PET-OMat-S (machine-learned potential) gives a neutral Cd_{i} center in wurtzite cadmium oxide (36-atom cell, Cd-rich) an energy of formation of 1.75 eV.
HSE06 predicts that the ordered SnSe0.5Te0.5 (11-20) surface (space group #166) (8.6 Å film) has an E_vac − E_VBM of 4.73 eV.
PBEsol predicts that the MgPbSe2 (11-20) surface (space group #166) (6.1 Å film) has an E_vac − E_VBM of 4.35 eV.
PBEsol gives a two-dimensional structure of hafnium ditelluride (space group #164) (1 layer) a density of states N(E) averaged over approximately EF ± 0.2 eV of 0.289 states/eV per atom.
PBE gives a two-dimensional structure of tungsten disulfide (under +1.2% of biaxial strain in its plane) a theoretical widest band gap in the vicinity of the Fermi level of 1.846 eV and a theoretical electronic gap between occupied and empty levels of 1.846 eV.
r2SCAN predicts that Ge3NiPt2Ti3 (space group #119) has a theoretical direct gap Eg,dir of 0.876 eV.
PBE gives ordered TlInI0.25Cl0.75Br (space group #107) a theoretical band gap Eg of 1.68 eV.
rev-vdW-DF2 gives r-boron nitride (remark: doubtful) a hole conductivity effective mass (directional harmonic mean) of 0.928 mₑ.